First-principles data

RbAuS (space group Cmcm) by DFT-PBEsol -> computed electronic band gap 1.83 eV
Fe2SbAsS2 (space group P21) by PET-OMat-S (machine-learned potential) -> bulk elastic modulus 153 GPa
AgAl (space group P-6m2), (11-20) surface plane, 5.8 Å film by DFT-PBE (remark: doubtful: it includes the strain energy of another functional's geometry) -> surface energy per unit area 0.84 J m-2
Cs2TeI6 (cesium hexaiodotellurate) (space group Fm-3m), (111) surface plane, 20.1 Å film by PBE0@PBE -> computed min. direct gap 2.755 eV